Simulation summary

According to r2SCAN molecular dynamics, one impact of a neutral 25 eV Ar atom on α-cristobalite SiO2(101) bearing 2.4 trimethylsiloxy groups and 2.4 OH per nm² (normally incident, aim offset 0.1 Å from the highest Si atom, line passing H (2.2 Å above the top) at 0.87 Å and C (1.2 Å above the top) at 1.28 Å, slab 0 K, depth origin at the host's highest atom, increasing downward, negative above) (remark: the total energy wasn't well conserved; one trajectory, not a mean) has a total kinetic energy of the slab atoms after 1.2 fs of 0.00 eV, a total kinetic energy of the slab atoms after 7.1 fs of 0.00 eV, a total kinetic energy of the slab atoms after 13 fs of 0.03 eV, a total kinetic energy of the slab atoms after 19 fs of 0.61 eV, a total kinetic energy of the slab atoms after 26 fs of 3.89 eV and a total kinetic energy of the slab atoms after 33.1 fs of 5.70 eV.

At the r2SCAN molecular dynamics level, one impact of a neutral 50 eV Ar atom on bare Cu(111) (incident at 30° from the normal, on a line that passes 0.53 Å from Cu at the top and 1.92 Å from Cu at the top, slab at 0 K, depths below the host's highest atom, negative above it) (remark: one trajectory, not a mean) shows a total kinetic energy of the slab atoms after 25.3 fs of 9.91 eV, a total kinetic energy of the slab atoms after 30.3 fs of 31.65 eV, a total kinetic energy of the slab atoms after 52.9 fs of 26.48 eV, a total kinetic energy of the slab atoms after 74.1 fs of 23.84 eV, a total kinetic energy of the slab atoms after 84.5 fs of 21.81 eV and a total kinetic energy of the slab atoms after 105.2 fs of 14.77 eV.